First-principles data

| Formula | System | Functional | Remark | Initial-state O 1s binding-energy shift (relative to its element's mean in the defect-free film) [eV] | Initial-state O 1s binding-energy shift (relative to the same atom without the defect) [eV] |
|---|---|---|---|---|---|
| amorphous InGaZnO4 quenched at 3 K/ps | O atom (bonded to 3 In and 1 Ga; to 2 In and 1 Ga without the defect; 2.48 Å from the defect) at interstitial H (charge -1; as a hydroxyl; nearest metals Ga at 2.4 Å, In at 2.7 Å, Ga at 2.7 Å, In at 2.9 Å and Ga at 3.2 Å) | r²SCAN | not checked against measurements; a learned potential made the glass; it may ionize in a larger cell; metals trap two of the electrons, and in HSE06 such forms are almost never as stable as charge +1; without the cell's charged background, about 0.2 eV higher per unit of positive charge; with the core hole its sign may differ | -0.41 | 0.00 |
| amorphous phase of In-Ga-Zn-O with 1:3:6 cation stoichiometry | O atom (neighbours Ga at 1.83 Å (which has 3 O), Zn at 2.04 Å (4 O), Zn at 2.12 Å (4 O), Zn at 2.21 Å (3 O); 2.49 Å from the defect) at an O vacancy (charge 0; the missing O was bonded to 1 Ga and 3 Zn; nearest metals Zn at 1.4 Å, Zn at 1.6 Å, Zn at 2.0 Å, Ga at 2.5 Å and Zn at 2.9 Å) | r²SCAN | not checked against measurements; a learned potential made the glass; with the core hole its sign may differ | 0.62 | 0.59 |
| amorphous gallium-zinc oxide (1:2 Ga:Zn) | O atom (bonded to 2 Ga and 1 Zn; 2.84 Å from the defect) at an O vacancy holding one H (charge -1; as H on metal; the missing O was bonded to 2 Ga and 2 Zn; nearest metals Ga at 1.8 Å, Zn at 2.6 Å, Zn at 2.8 Å, Zn at 3.3 Å and Zn at 3.4 Å) | r²SCAN | not checked against measurements; a learned potential made the glass; metals trap two of the electrons, and in HSE06 such forms are almost never as stable as charge +1; includes a lasting rearrangement of the glass; without the cell's charged background, about 0.2 eV higher per unit of positive charge; with the core hole its sign may differ | 0.13 | -0.16 |